Calculated properties

| formula | space group | case | functional | remark | result |
|---|---|---|---|---|---|
| CeYLi4In2 | P4/mmm | on the lattice of CeYAg4In2 | DFT (PBEsol) | - | DOS spin polarization near EF 80.10 % |
| SrTiAs2O8 | C2/c | on the lattice of SrTiP2O8 | DFT (PBEsol) | - | calculated Eg (direct) 2.642 eV |
| Co2FeB | Pnma | (010) biaxial strain, ε = -1.2% | r2SCAN meta-GGA | - | mean atomic volume 9.4 A^3/atom |
| Ga5P3As2 | C2 | - | r2SCAN meta-GGA | doubtful | average electron effective mass 0.19 m_e |
| Cu4CdHgSn2Te8 | Amm2 | at 8 GPa | DFT (PBEsol) | - | mean atomic volume 26.3 A^3/atom |
| Cu6AlSn | P-6m2 | on the lattice of Cu6InSn | DFT-LDA | - | DOS within ~0.2 eV of EF 0.321 states/eV per atom |
| In2AgNaSe4 | Fmm2 | - | DFT (PBEsol) | - | D_calc 4.911 g/cm³; mean NN distance 2.632 Å |
| Cu8Ag | R-3 | - | DFT-LDA | doubtful: it includes the strain energy of another functional's geometry | E_f 0.06 eV atom⁻¹ |